First-principles data

The N-N pair ($\mathrm{N_{O}}$–$\mathrm{N_{O}}$) in α-quartz SiO$_{2}$ (charge +1, spin 1/2, about C1 symmetry, nucleus: Si with 3 O at 1.59 to 1.62 Å and 1 N at 1.87 Å, 1.87 Å from the atom with the most spin) was studied in PBEsol on HSE06 geometries, where its spin-up minus spin-down electron count in the atom's Voronoi cell equals 0.010 electrons.
Within DFT-HSE06, Zn at a substitutional site in Si-I (charge -1, spin 1/2, about Cs symmetry, nucleus: Si with 3 Si at 2.34 to 2.35 Å and 1 Zn at 2.50 Å, with the most spin) is found to have a spin-up minus spin-down electron count in the atom's Voronoi cell of 0.310 electrons, an atomic s spin population ρ$_{s}$ (PAW sphere) of 0.017 electrons, a net p-electron spin within the atom's projector augmented-wave sphere of 0.124 electrons and a d-orbital spin population in the atom's PAW sphere of 0.001 electrons.
A Cu dopant on a Ga site in wurtzite GaN in P6$_{3}$mc, #186 (charge +1, spin 3/2, about C3v symmetry, nucleus: Cu with 4 N at 1.96 Å, part of the defect and with the most spin) was studied in DD-PBE0 on HSE06 geometries, where its spin-up minus spin-down electron count in the atom's Voronoi cell equals 0.841 electrons.
Within DD-PBE0 on HSE06 geometries, B on Si's site next to P on Si's site in β-Si3N4 in P63/m (charge -1, spin 1/2, about C1 symmetry, nucleus: P with 4 N at 1.67 to 1.79 Å, part of the defect and with the most spin) (remark: this charge is never the stable one) is found to have a spin-up minus spin-down electron count in the atom's Voronoi cell of 0.360 electrons.
Within DD-PBE0 on HSE06 geometries, O on the N site in sinoite (Si$_{2}$N$_{2}$O) (charge -2, spin 1/2, about C1 symmetry, nucleus: Si with 2 O at 1.66 to 1.78 Å and 2 N at 1.80 to 1.82 Å, with the most spin) (remark: this charge is never the stable one) is found to have a spin-up minus spin-down electron count in the atom's Voronoi cell of 0.279 electrons.
Within PBEsol on HSE06 geometries, a Ti interstitial defect in m-HfO$_{2}$ (charge +1, spin 1/2, about Ci symmetry, nucleus: Ti with 6 O at 2.02 to 2.52 Å and 2 Hf at 2.51 Å, part of the defect and with the most spin) is found to have a spin-up minus spin-down electron count in the atom's Voronoi cell of 0.583 electrons.
A vacancy of Ge next to interstitial F in diamond-cubic Ge in Fd-3m (at the measured lattice, charge -2, spin 1/2, about C1 symmetry, nucleus: Ge with 4 Ge at 2.45 to 2.46 Å, 2.46 Å from the atom with the most spin) was studied in DFT-HSE06 (remark: probably depends on the cell's size; sensitive to the k-mesh), where its spin-up minus spin-down electron count in the atom's Voronoi cell equals 0.045 electrons, its atomic s spin population ρ$_{s}$ (PAW sphere) equals 0.004 electrons, its net p-electron spin within the atom's projector augmented-wave sphere equals 0.017 electrons and its d-orbital spin population in the atom's PAW sphere equals 0.002 electrons.
A vacancy on the Zr sublattice in zircon (ZrSiO$_{4}$) (charge +1, spin 1/2, about C1 symmetry, nucleus: Zr with 8 O at 2.00 to 2.38 Å, 2.38 Å from the atom with the most spin) was studied in r2SCAN on HSE06 geometries (remark: the state is in doubt), where its spin-up minus spin-down electron count in the atom's Voronoi cell equals -0.010 electrons.